At the DFT-r2SCAN level, MnP-type NiSi shows a ρ(300 K) of 9.1 μΩ cm. In the lab, NiSi (Pnma) shows a resistivity of 14 μΩ cm.
According to DFT-r2SCAN, orthorhombic Pd4Sc5Si6 (No. 71) has a ρ(300 K) of 52.8 μΩ cm.
At the DFT-PBEsol level, cubic Tc2VSi (No. 225) shows a ρ(300 K) of 14.3 μΩ cm.
According to DFT-r2SCAN, hexagonal WC (P-6m2) has a ρ(300 K) of 12.8 μΩ cm. In experiments on WC (P-6m2), the resistivity is 19 μΩ cm.
According to DFT-r2SCAN, rhombohedral Al4Zn (No. 166) has a ρ(300 K) of 3.4 μΩ cm.
At the DFT-r2SCAN level, tetragonal Al4PtTb2Si2 (No. 139) shows a ρ(300 K) of 27.4 μΩ cm.
At the DFT-r2SCAN level, Tl2Sc3Te6 (C2/m) shows a ρ(300 K) of 56.9 μΩ cm.
At the DFT-PBEsol level, NiZn3 (I4/mmm) shows a ρ(300 K) of 8.6 μΩ cm.